α-cristobalite SiO$_{2}$(101) with single silanols (one OH per surface Si) at 4.9 per nm², reaction O-SiMe3* + MgCp2 → O-Mg(C5H5)* + Si(C5H5)Me3 (inhibitor's displacement; following O-H* + SiMe3(NMe2) → O-SiMe3* + HNMe2; the grafted Si is bonded to one O of the surface), in-plane supercell area 1.63 nm²; r2SCAN+rVV10; Bader partial charge of the reacting oxygen atom at the transition state -1.67 e; Bader partial charge of the reacting silicon atom at the transition state 2.83 e; Bader partial charge of the reacting magnesium atom at the transition state 1.74 e; Bader partial charge of the reacting carbon atom at the transition state -0.36 e